DFT results

With r2SCAN+D3(BJ), we obtain for 1T-hafnium disulfide (+1.5% axial strain in the [11-20] direction) an a of 3.626 Å, a lattice constant c of 5.849 Å, a calculated density of 5.997 g cm⁻³, a mean nearest-neighbour (NN) spacing of 2.530 Å, a shortest S–neighbor distance in the first coordination shell of 2.530 Å and a maximum distance from S to its first-shell neighbors of 2.544 Å. Experimentally, unstrained HfS2 (CdI2 type, P-3m1) has a = 3.62, c = 5.82 Å. Experimentally, unstrained HfS2 (hexagonal, P-3m1) has a density of 6.03 g/cm³ (theoretical density). With MACE-MPA-0 (machine-learned potential), we obtain for Sr2IrZn (R3m) (remark: without LO-TO splitting) a highest optical phonon frequency at Γ of 204 1/cm.